Computed values

tetragonal PbTiO3, point defect Ru_{i}, chemical potentials referenced to the elemental phases
functional: rev-vdW-DF2 with HSE06 band edges
remark: a lower state may be missing; not checked against measurements
formation energy (EF = Eg/2): 2.83 eV
lowest-formation-energy charge state at midgap: 0.00 e

BN in F-43m, La on B's site, with the pure elements as reservoirs
functional: HSE06 hybrid DFT
remark: not converged with the cell's size; a hybrid suits this metal reservoir poorly; not checked against measurements
formation energy (EF = Eg/2): 13.89 eV
lowest-formation-energy charge state at midgap: 0.00 e
formation energy at the VBM for charge state +2: 12.87 eV
formation energy at the VBM for charge state +1: 13.07 eV
formation energy at the VBM for charge state 0: 13.89 eV

cubic BAs in F-43m, interstitial O, with the pure elements as reservoirs
functional: HSE06 hybrid DFT
remark: a lower state may be missing; not checked against measurements
formation energy (EF = Eg/2): -0.06 eV
lowest-formation-energy charge state at midgap: 0.00 e
formation energy at the VBM for charge state 0: -0.06 eV

ordered In0.125Al0.875N in Cm, No. 8, point defect Ti_{In}, ordered alloy, elemental reference states for all atomic chemical potentials
functional: HSE06 hybrid DFT
remark: a hybrid suits this metal reservoir poorly; not checked against measurements
formation energy (EF = Eg/2): -3.92 eV
lowest-formation-energy charge state at midgap: 1 e
formation energy at the VBM for charge state +1: -6.20 eV
formation energy at the VBM for charge state 0: -2.63 eV

hexagonal InN, point defect Cu_{i}, chemical potentials referenced to the elemental phases
functional: rev-vdW-DF2 with HSE06 band edges
remark: an unsure finite-size correction; a lower state may be missing; not checked against measurements
formation energy (EF = Eg/2): 1.34 eV
lowest-formation-energy charge state at midgap: 1 e

4H-SiC in P63mc, La on Si's site, on the 2a site with 4 C neighbours at a mean 1.88 Å, with the pure elements as reservoirs
functional: r2SCAN with HSE06 band edges
remark: not converged with the cell's size; not checked against measurements
formation energy (EF = Eg/2): 5.60 eV
lowest-formation-energy charge state at midgap: -1 e

monoclinic ZrO2, point defect B_{i}, chemical potentials referenced to the elemental phases
functional: r2SCAN with HSE06 band edges
remark: a lower state may be missing; not checked against measurements
formation energy (EF = Eg/2): -0.64 eV
lowest-formation-energy charge state at midgap: 3 e

alpha-Ga2O3 in R-3c, No. 167, point defect Sc_{Ga}, chemical potentials referenced to the elemental phases
functional: rev-vdW-DF2 with HSE06 band edges
remark: not checked against measurements
formation energy (EF = Eg/2): -3.87 eV
lowest-formation-energy charge state at midgap: 0.00 e

HfZrO4 in Cmmm, Zn on Zr's site, with the pure elements as reservoirs
functional: HSE06 hybrid DFT
remark: a hybrid suits this metal reservoir poorly; not checked against measurements
formation energy (EF = Eg/2): 7.15 eV
lowest-formation-energy charge state at midgap: -2 e
formation energy at the VBM for charge state +3: 7.84 eV
formation energy at the VBM for charge state +2: 8.63 eV
formation energy at the VBM for charge state -2: 12.47 eV

β-Si3N4, point defect Ti_{i}, chemical potentials referenced to the elemental phases
functional: rev-vdW-DF2 with HSE06 band edges
remark: a lower state may be missing; not checked against measurements
formation energy (EF = Eg/2): 2.84 eV
lowest-formation-energy charge state at midgap: 1 e

wurtzite AlN in P6_3mc, No. 186, point defect Ni_{Al}, chemical potentials referenced to the elemental phases
functional: rev-vdW-DF2 with HSE06 band edges
remark: not checked against measurements
formation energy (EF = Eg/2): 5.28 eV
lowest-formation-energy charge state at midgap: 0.00 e

hawleyite (CdS), point defect W_{i}, chemical potentials referenced to the elemental phases
functional: r2SCAN with HSE06 band edges
remark: a lower state may be missing; not checked against measurements
formation energy (EF = Eg/2): 4.02 eV
lowest-formation-energy charge state at midgap: 2 e

zinc-blende GaSb, point defect Zr_{Ga}, chemical potentials referenced to the elemental phases
functional: HSE06 hybrid DFT
remark: an unsure finite-size correction; a hybrid suits this metal reservoir poorly; not checked against measurements
formation energy (EF = Eg/2): 1.47 eV
lowest-formation-energy charge state at midgap: 0.00 e
formation energy at the VBM for charge state +1: 1.12 eV
formation energy at the VBM for charge state 0: 1.47 eV
formation energy at the VBM for charge state -1: 2.18 eV

alpha-SnO in P4/nmm, Gd on Sn's site, with the pure elements as reservoirs
functional: rev-vdW-DF2 with HSE06 band edges
remark: an unsure finite-size correction; the guest's 4f shell is frozen; not checked against measurements
formation energy (EF = Eg/2): -3.18 eV
lowest-formation-energy charge state at midgap: 1 e

wurtzite ZnO in P63mc, Si on Zn's site, with the pure elements as reservoirs
functional: HSE06 hybrid DFT
remark: not checked against measurements
formation energy (EF = Eg/2): -4.48 eV
lowest-formation-energy charge state at midgap: 2 e
formation energy at the VBM for charge state +2: -7.03 eV

alpha-Bi2Te3, point defect Ga_{Bi}, chemical potentials referenced to the elemental phases
functional: HSE06 hybrid DFT
remark: not checked against measurements
formation energy (EF = Eg/2): 0.19 eV
lowest-formation-energy charge state at midgap: 0.00 e
formation energy at the VBM for charge state 0: 0.19 eV
formation energy at the VBM for charge state -2: 1.54 eV

anosovite-type Ta3N5, point defect C_{i}, chemical potentials referenced to the elemental phases
functional: HSE06 hybrid DFT
remark: a lower state may be missing; not checked against measurements
formation energy (EF = Eg/2): 0.47 eV
lowest-formation-energy charge state at midgap: 4 e
formation energy at the VBM for charge state +4: -4.07 eV
formation energy at the VBM for charge state +2: -0.39 eV
formation energy at the VBM for charge state -2: 7.18 eV

ZnInGaO4 in R3m, No. 160, point defect Mg_{i}, chemical potentials referenced to the elemental phases
functional: rev-vdW-DF2 with HSE06 band edges
remark: a lower state may be missing; not checked against measurements
formation energy (EF = Eg/2): -2.84 eV
lowest-formation-energy charge state at midgap: 2 e

diamond-cubic Ge, point defect Li_{i}, chemical potentials referenced to the elemental phases
functional: HSE06 hybrid DFT
remark: an unsure finite-size correction; a lower state may be missing; not checked against measurements
formation energy (EF = Eg/2): 0.03 eV
lowest-formation-energy charge state at midgap: 1 e
formation energy at the VBM for charge state +1: -0.35 eV

C in Fd-3m, Mg on C's site, with the pure elements as reservoirs
functional: r2SCAN with HSE06 band edges
remark: not converged with the cell's size; not checked against measurements
formation energy (EF = Eg/2): 10.88 eV
lowest-formation-energy charge state at midgap: -1 e

m-HfO2, point defect Si_{Hf}, chemical potentials referenced to the elemental phases
functional: r2SCAN with HSE06 band edges
remark: not checked against measurements
formation energy (EF = Eg/2): 4.89 eV
lowest-formation-energy charge state at midgap: 0.00 e

rhombohedral BaTiO3 in R3m, No. 160, point defect H_{O}, chemical potentials referenced to the elemental phases
functional: r2SCAN with HSE06 band edges
remark: not checked against measurements
formation energy (EF = Eg/2): 2.96 eV
lowest-formation-energy charge state at midgap: 1 e

cubic ZnTe, point defect P_{Zn}, chemical potentials referenced to the elemental phases
functional: r2SCAN+rVV10 with HSE06 band edges
remark: not checked against measurements
formation energy (EF = Eg/2): 3.34 eV
lowest-formation-energy charge state at midgap: 0.00 e

YAG (Y3Al5O12) in Ia-3d, No. 230, point defect Mg_{i}, chemical potentials referenced to the elemental phases
functional: HSE06 hybrid DFT
remark: a lower state may be missing; not checked against measurements
formation energy (EF = Eg/2): 0.82 eV
lowest-formation-energy charge state at midgap: 2 e
formation energy at the VBM for charge state +2: -5.47 eV
formation energy at the VBM for charge state +1: 0.17 eV